Cl-covered GaN(0001) (3 Cl per 4 topmost Ga), surface Cl atom (bonded to 2 Ga; 0.3 Å below the surface's top heavy atom; one of 3 alike) | PBEsol ΔSCF on r²SCAN+rVV10 geometries (remark: its lab check passed, but had no case like this; the slab has an unscreened polarization field) | Cl 2p3/2 photoelectron peak position on a vacuum-referenced binding-energy scale calibrated with one experimental line 204.86 eV
hydroxylated cubic bixbyite Y2O3(111) (3.1 bridging OH/nm²), Cl atom (in Cl3Hf; bonded to Hf; accepting an H bond from O) of the adsorbed product of the step O-H* + HfCl4 → O-HfCl3* + HCl, θ = 0.52 nm⁻² | PBEsol ΔSCF on r²SCAN+rVV10 geometries (remark: its lab check passed, but had no case like this; the product may have lower forms) | Cl 2p3/2 BE (vs. E_vac of the adsorbate-free surface, one-point calibration to experiment) 203.03 eV